Computed values

organosilicate glass (SiCOH) with one methyl group to each Si (modelled as Si22C22O33H66), reaction Si-O + H2O → Si-OH + H-O of one molecule with one Si-O bond, at one 1.65 Å bond picked for a low transition state and for a low product, with the attacked Si bonded to 3 O and 1 C, and the leaving O to 2 Si at an angle of 128° to the bond by transition-state theory on r²SCAN+rVV10 (remark: not checked against measurements; the glass is a bond-switching model; no tunnelling or back reaction) => log10 of the prefactor in s⁻¹ (including the zero-point term, 900 °C) 11.9
PSG with a 1:8 P:Si atomic ratio (modeled as Si32P4O74), reaction P-O + HCl → P-Cl + H-O of one molecule with one P-O bond, at one 1.58 Å bond picked for a low product, with the attacked P bonded to 4 O, and the leaving O to 1 P and 1 Si at an angle of 143° to the bond by transition-state theory on r²SCAN+rVV10 (remark: not checked against measurements; the glass is a bond-switching model; rough, as the saddle's unstable mode wasn't resolved; no tunnelling or back reaction) => log10 of the prefactor in s⁻¹ (including the zero-point term, 25 °C) 12.3, log10 of the rate constant in s⁻¹ (once the molecule is beside the bond, 400 °C) -7.9, log10 of the rate per bond in s⁻¹ (in equilibrium with the gas at 1 bar, 400 °C) -14.5, log10 of the prefactor in s⁻¹ (including the zero-point term, 400 °C) 12.6, log10 of the rate constant in s⁻¹ (once the molecule is beside the bond, 900 °C) 0.9, log10 of the rate per bond in s⁻¹ (in equilibrium with the gas at 1 bar, 900 °C) -6.0
hydrogenated a-SiC containing 42 atom % H (Si40C44H60 supercell), reaction Si-Si + HF → Si-F + H-Si of one molecule with one Si-Si bond, at one 2.49 Å bond picked for a low product, with the attacked Si bonded to 1 H, 2 C and 1 Si, and the leaving Si to 3 C and 1 Si at angles of 98°, 107° and 135° to the bond by transition-state theory on r²SCAN+rVV10 (remark: not checked against measurements; the glass is a bond-switching model; no tunnelling or back reaction) => log10 of the prefactor in s⁻¹ (including the zero-point term, 25 °C) 13.5, log10 of the rate constant in s⁻¹ (once the molecule is beside the bond, 400 °C) -2.0, log10 of the rate per bond in s⁻¹ (in equilibrium with the gas at 1 bar, 400 °C) -6.2, log10 of the prefactor in s⁻¹ (including the zero-point term, 400 °C) 12.6, log10 of the rate constant in s⁻¹ (once the molecule is beside the bond, 900 °C) 3.9, log10 of the rate per bond in s⁻¹ (in equilibrium with the gas at 1 bar, 900 °C) -1.1
porous organosilica glass (SiCOH) with Me/Si = 2/3 (simulation cell: Si27C18O45H54), reaction Si-O + H2O → Si-OH + H-O of one molecule with one Si-O bond, at one 1.63 Å bond picked for a low product, with the attacked Si bonded to 3 O and 1 C, and the leaving O to 2 Si at an angle of 160° to the bond by transition-state theory on r²SCAN+rVV10 (remark: not checked against measurements; the glass is a bond-switching model; rough, as the saddle's unstable mode wasn't resolved; no tunnelling or back reaction) => log10 of the prefactor in s⁻¹ (including the zero-point term, 900 °C) 11.2